Calculated properties

We ran optB88-vdW on GaAl2P3 [Cc] (remark: doubtful: it includes the strain energy of another functional's geometry) and found that its relative energy vs. Imm2 ordering is -0.031 meV atom⁻¹.